Computed values

r²SCAN predicts that trigonal Li₅B₄ [P-3m1] has a total magnetic moment per atom of 0.00 μB/atom.
r²SCAN+rVV10 predicts that Be(N3)2 [P-4m2] has a total magnetic moment per atom of 0.00 μB/atom.
r²SCAN+rVV10 predicts that spinel Sc₂ZnS₄ has a total magnetic moment per atom of 0.00 μB/atom.
r²SCAN+rVV10 gives rhombohedral CdAg₂CaCl₆ [R-3] a total magnetic moment per atom of 0.00 μB/atom.
HSE06 predicts that orthorhombic SnSr₃SeS₃ [Pmn2₁] has a total magnetic moment per atom of 0.00 μB/atom.
r²SCAN gives tetragonal Cd₂LiSbTe [P-4m2] a total magnetic moment per atom of 0.00 μB/atom.
HSE06 gives orthorhombic BeNaH₃ [P2₁2₁2₁] a total magnetic moment per atom of 0.00 μB/atom.
rev-vdW-DF2 gives trigonal SnBi₄Te₇ [P-3m1] a total magnetic moment per atom of 0.00 μB/atom.
r²SCAN+rVV10 gives Li2GeWO6 [R3] a total magnetic moment per atom of 0.00 μB/atom.
r²SCAN gives BaTb2MgO5 [Immm] (remark: 4f moments left out) a total magnetic moment per atom of 0.00 μB/atom.
r²SCAN+rVV10 gives CaTl3O [P4/mmm] a total magnetic moment per atom of 0.00 μB/atom.
r²SCAN+rVV10 predicts that spinel disodium molybdate has a total magnetic moment per atom of 0.00 μB/atom.
r²SCAN predicts that hexagonal RbSe [P6₃/m] has a total magnetic moment per atom of 0.00 μB/atom.
rev-vdW-DF2 predicts that trigonal Sn₂Te₃I₄ [P-3m1] has a total magnetic moment per atom of 0.00 μB/atom.
PBE gives cubic IrFe₃N [Pm-3m] a total magnetic moment per atom of 1.56 μB/atom.
r²SCAN+rVV10 gives rhombohedral SnAcPbF₇ [R3m] a total magnetic moment per atom of 0.00 μB/atom.
r²SCAN+rVV10 gives rhombohedral Cs₆Sb₂Se₇ [R3] a total magnetic moment per atom of 0.00 μB/atom.
r²SCAN gives tetragonal MnCuTlSe₂ [I-4m2] a total magnetic moment per atom of 0.00 μB/atom.
r²SCAN gives orthorhombic BeAs₂ [C222₁] a total magnetic moment per atom of 0.00 μB/atom.
HSE06 gives rhombohedral KInC₂O₆ [R-3] a total magnetic moment per atom of 0.00 μB/atom.
r²SCAN predicts that monoclinic PdNdKO₃ [C2/m] (remark: 4f moments left out) has a total magnetic moment per atom of 0.00 μB/atom.
r²SCAN predicts that monoclinic NbTaBaO₆ [P2] has a total magnetic moment per atom of 0.00 μB/atom.
r²SCAN predicts that tetragonal Ag₂LaSi₂ [I4/mmm] has a total magnetic moment per atom of 0.00 μB/atom.
r²SCAN+U gives hexagonal Ni₂BaRaO₆ [P6₃/mmc] a total magnetic moment per atom of 0.00 μB/atom.